DFT results

[rev-vdW-DF2] Ca1 Cl1 S1 Tl1, atomically thin sheet, parallel-stacked bilayer, Tl on top of Cl: theoretical E_g = 0.88 eV
[rev-vdW-DF2] B2 C1 La2 N1 Rh2 (space group P4mm), periodic 1/1 multilayer: average DOS within approximately ±0.4 eV of the Fermi level = 0.348 states/eV per atom
[DFT-r2SCAN] Al2 Cu4 Nb1 Ti1 (space group P4/mmm), periodic 1/1 multilayer: average DOS within approximately ±0.4 eV of the Fermi level = 0.469 states/eV per atom, spin polarisation near the Fermi level = 10.03 %, maximum spin magnetic moment on a single atom = 0.694 Bohr magnetons
[DFT-PBEsol] Co1 Ir1 Li1 Si1 (space group F-43m), periodic 1/1 multilayer: bulk modulus K = 219 GPa
[DFT (LDA)] As1 Li1 S1 Se1 (space group Pm) (remark: doubtful): 589 nm reflectivity = 46.44 %, imaginary refractive index (589 nm) = 2.516
[DFT-r2SCAN] MnFePt2Ni4 (space group P-4m2), 1 + 1 superlattice: enthalpy of formation = -0.26 eV/atom
[LAK] Ni3 W1 (space group P4/mmm): average DOS within approximately ±0.4 eV of the Fermi level = 1.389 states/eV per atom
[vdW-DF3-opt2] TiO (titanium monoxide) (space group P-62m): average DOS within approximately ±0.4 eV of the Fermi level = 0.260 states/eV per atom
[MACE-MPA-0 (machine-learned potential)] Ca6 O1 Sn2 (space group P-3m1): C44 = 19.39 GPa, Poisson's ratio (Voigt–Reuss–Hill average) = 0.233, isotropic aggregate V_P = 4.587 km s⁻¹, polycrystalline shear wave velocity = 2.708 km s⁻¹, Debye temperature from elastic constants = 299.0 K
[DFT-PBEsol] Co1 Ga3 Mg2 Rh1 (space group Cm), periodic 1/1 multilayer: average DOS within approximately ±0.4 eV of the Fermi level = 0.468 states/eV per atom
[DFT-r2SCAN] Co1 Ge1 Si1 (space group P4/nbm), periodic 2/2 multilayer: average DOS within approximately ±0.4 eV of the Fermi level = 0.367 states/eV per atom
[HISS] Al1 Ga1 S1 Se1, atomically thin sheet (remark: doubtful): ionization potential (IP) = 6.33 eV
[DFT-r2SCAN] Cd1 Mg1 Se1 Te1 (space group P4mm), periodic 4/4 multilayer: calculated density = 5.747 g/cc, mean nearest-neighbour distance = 2.795 angstrom, lattice constant a = 4.118 angstrom, unit-cell parameter c = 23.40 angstrom, avg. distance from Te to its 6 NNs = 2.984 angstrom, avg. distance from Se to its 6 NNs = 2.853 angstrom
[MACE-MPA-0 (machine-learned potential)] Ag1 Al2 Cu1 O4 (space group R-3m), periodic 2/2 multilayer: enthalpy of formation = -2.15 eV/atom
[DFT-PBEsol] CrB-type YGe (space group Cmcm): average DOS within approximately ±0.4 eV of the Fermi level = 0.516 states/eV per atom
[DFT-PBEsol] Au1 Pd1 Pt1 Ti1 (space group I-4m2): average DOS within approximately ±0.4 eV of the Fermi level = 0.450 states/eV per atom